Simulation summary

formula, space group, case, method, result
CrBr3, R-3, "2D slab, 2 layers", r2SCAN+rVV10, average nearest-neighbor distance 2.504 Å; vertical height h between the lowest and highest atoms 9.019 Å; mean spacing of neighbouring layers 6.147 Å
Sn5Ba (11-20), P6/mmm, 5.3 Å film, DFT (r2SCAN), average nearest-neighbor distance 3.086 Å; film thickness measured between the outermost atomic centers 2.668 Å; closest atom–atom distance 2.951 Å
ZnCd2S3 (100), C2, 6.0 Å film, DFT-PBEsol, average nearest-neighbor distance 2.337 Å; film thickness measured between the outermost atomic centers 4.365 Å; closest atom–atom distance 2.255 Å
Mn3Ga, P63/mmc, "(0001) surface, 8.1 Å film", DFT (LDA), average nearest-neighbor distance 2.350 Å; film thickness measured between the outermost atomic centers 6.656 Å; closest atom–atom distance 2.263 Å